Computed values

formula, method, remark, "ΔG_ads (harmonic approximation, 200 °C, 10 Pa) [eV]", "ΔG_ads (harmonic approximation, 300 °C, 10 Pa) [eV]", "ΔG_ads (harmonic approximation, 400 °C, 10 Pa) [eV]"
C₂H₂/Mo(110), RPBE//rev-vdW-DF2, the same calculation in rev-vdW-DF2 missed its lab check on binding energies, -2.17, -1.91, -1.65